DFT results

bare CoSi2(111), ending in a Si-Co-Si trilayer, C atom (bonded to O and 2 C, and to Si of the surface) of intact adsorbed hexafluoroacetylacetone (enol), coverage 0.91 per nm²
functional: RPBE ΔSCF on r2SCAN+rVV10 geometries
remark: not checked against measurements
core-level C 1s binding-energy shift (relative to C bonded to O and 2 C in gaseous Hhfac, 1.31, 1.36 and 1.52 Å from its heavy neighbours, after adding the adsorbate-free surface's work function): -3.42 eV